Computed values

When a sheet of WMoS4 (space group Cm, no. 8) (layer count 1) is calculated with PBE+D3(BJ), the IP is 5.77 eV. We ran HSE06@PBE on an AlBN2(010) slab (space group Cm, no. 8) (6.7 Å thick layer) and found that its computed Eg^dir is 3.170 eV. When a Nb2O5(010) slab (space group Pmmn, no. 59) (6.4 Å thick layer) is calculated with PET-MAD-S 1.6 (machine-learned potential), the surface energy γ is 0.79 J m-2. We ran PET-OMat-S (machine-learned potential) on Ti2Ni2SnSi (space group Pmn2_1, no. 31) and found that its bulk modulus is 138 GPa. When Sr2Cu3NiAs4 (space group C222, no. 21) is calculated with DFT (PBE), the average nearest-neighbor distance around Cu (CN = 4) is 2.479 Å. When the Ti_{Ge}^× defect in TiPtGe (space group I-4m2, no. 119) (+0.8% biaxial strain in the (001) plane of the ordered structure, 24-atom supercell, referenced to the pure elements) is calculated with SevenNet-l3i5+D3(BJ) (machine-learned potential), the E_form is 1.95 eV. We ran PW91 on SrPb2MgNb2O9 (space group P-3m1, no. 164) (remark: doubtful: it includes the strain energy of another functional's geometry) and found that its heat of formation is -2.41 eV per atom. We ran PBE+D3(BJ) on an InAlN2(11-20) slab (space group P3m1, no. 156) (6.6 Å thick layer) (remark: doubtful: it includes the strain energy of another functional's geometry) and found that its surface energy γ is 1.68 J m-2.